Task: estimate the r2SCAN+SOC result for tetragonal Y8Si5C in I-4 (+2.4% biaxial strain in the (001) plane).
Answer: density of states within about 0.4 eV of the Fermi level 0.346 states/eV per atom, energy relative to the unstrained cell 14.05 meV/atom and mean in-plane stress, positive in tension 3.769 GPa